| Compound | Symmetry | Method | Result | lab value |
|---|---|---|---|---|
| monoclinic O3PbTh | #11 | hybrid DFT (HSE06) | calculated least direct gap 3.90 eV | - |
| zinc-blende BePo | - | hybrid DFT (HSE06) | calculated least direct gap 2.53 eV; density 7.25 g/cm³; energy above competing phases -152 meV/atom | density 7.3 g/cm³ (sphalerite) |
| monoclinic F7Na2Pa | #15 | hybrid DFT (HSE06) | calculated least direct gap 6.45 eV | - |
| monoclinic F6Rb3Y | #14 | hybrid DFT (HSE06) | calculated least direct gap 8.51 eV | - |
| K2Cr3F9 | P1 | r2SCAN+U | calculated least direct gap 0.28 eV | - |
| tetragonal CuF4Mn | #140 | hybrid DFT (HSE06) | calculated least direct gap 4.04 eV; density 4.70 g/cm³ | - |
| La2Ta2O7Br2 | C2/m | hybrid DFT (HSE06) | calculated least direct gap 3.92 eV; density 7.49 g/cm³; energy above competing phases 36 meV/atom | - |
| orthorhombic BiLuO2Te | #63 | hybrid DFT (HSE06) | calculated least direct gap 1.84 eV | - |
| tetragonal AuInTe2 | #121 | r2SCAN+rVV10 | calculated least direct gap 1.47 eV | - |
| tetragonal AlNaTe2 | #122 | hybrid DFT (HSE06) | calculated least direct gap 3.13 eV; calculated band gap with spin-orbit coupling 2.93 eV; density 3.72 g/cm³; energy above competing phases -10 meV/atom | - |
| orthorhombic BKNa2O3 | #59 | hybrid DFT (HSE06) | calculated least direct gap 3.94 eV | - |
| rhombohedral CdIn4Sb4Se | #160 | hybrid DFT (HSE06) | calculated least direct gap 0.32 eV | - |
| Rb2Te | P4/nmm | DFT (PBE) | calculated least direct gap 1.60 eV | - |
| rhombohedral GeI2La2 | #166 | hybrid DFT (HSE06) | calculated least direct gap 0.77 eV | - |
| monoclinic Ca2H6NaRe | #14 | DFT (r2SCAN) | calculated least direct gap 2.41 eV | - |
| BaSrHg2O4 | C2/m | hybrid DFT (HSE06) | calculated least direct gap 4.03 eV | - |